First-principles data

The (Zn_Ga + N_O) complex in ZnGaInO₄ (P2/m) (ordered rows of Ga and Zn, defect charge +3, electron spin 1/2, site: O (neighbours 1 Ga + 3 In, avg. 2.15 Å), symmetry ≈ C1) was studied in r²SCAN on HSE06 geometries, where its spin population summed over all Ga atoms equals 0.00 electrons, its spin population summed over all In atoms equals 0.02 electrons, its spin population summed over all N atoms equals 0.61 electrons, its spin population summed over all O atoms equals 0.35 electrons and its spin population summed over all Zn atoms equals 0.02 electrons.
The point defect Gaᵢ in zinc-blende GaP (F4̄3m) (Q = 0, S = 1/2, point group ~Cs) was studied in DD-PBE0 on HSE06 geometries (remark: this charge is never the stable one; the state is in doubt), where its spin population summed over all Ga atoms equals 0.65 electrons and its spin population summed over all P atoms equals 0.36 electrons.
Within DD-PBE0 on HSE06 geometries, the point defect V_Ga in monoclinic Ga₂O₃ (q = -2, S = 1/2, 4-fold coordinated Ga site with a mean O–Ga distance of 1.84 Å, approximate Cs symmetry) (remark: the state is in doubt) is found to have a spin population summed over all Ga atoms of -0.02 electrons and a spin population summed over all O atoms of 1.02 electrons.
Within PBEsol on HSE06 geometries, the point defect Pt_Ga in alpha-GaN (S = 3/2 center, net charge 0, symmetry ~C3v) is found to have a spin population summed over all Ga atoms of 0.17 electrons, a spin population summed over all N atoms of 1.43 electrons and a spin population summed over all Pt atoms of 1.40 electrons.